Zr2InN(0001) on a PbS(111) substrate / r2SCAN+rVV10 (remark: this method failed a lab check: work of separation) / work per unit area to separate the interface into two free surfaces 1.67 J/m^2
Sc(0001) on rock salt-type TaN(110) / r2SCAN+rVV10 / equilibrium interfacial distance d0 1.66 Å
CuAlSe2(110) grown on AlGaAs2(112) [zincblende (110)], fit 3 / r2SCAN+rVV10 (remark: not checked against measurements) / valence-band edge of CuAlSe2 above that of AlGaAs2 0.02 eV / conduction-band edge of CuAlSe2 above that of AlGaAs2 0.16 eV
single-layer MoSSe (S side down) in contact with Cr(110) / r2SCAN+rVV10 with HSE06 band edges (remark: this method failed a lab check: a barrier's change between two contacts, against spectra) / Schottky barrier to the conduction band 0.74 eV / Schottky barrier to the valence band 1.207 eV
interfacial Al occupying the Si site in the C54-TiSi2(311)/Si(111) contact, 1.3×10¹⁴ cm⁻² / r²SCAN (remark: an idealized interface; this method failed its lab check) / electron barrier change due to interface doping, ΦBn(doped) − ΦBn(clean) 0.11 eV
P-62m Pt2Ge(10-10) on Aea2 Si2CN4(100) / r2SCAN+rVV10 with HSE06 band edges (remark: this method failed a lab check: a barrier's change between two metals on one substrate) / Schottky barrier to the conduction band 3.93 eV / Schottky barrier to the valence band 1.83 eV
PtSn2/c-BN(110) / r2SCAN with HSE06 band edges (remark: this method failed its lab check) / Schottky barrier to the conduction band 2.18 eV / Schottky barrier to the valence band 3.60 eV
WN/ZnS(001) / r²SCAN / interface energy per unit area -0.60 J/m^2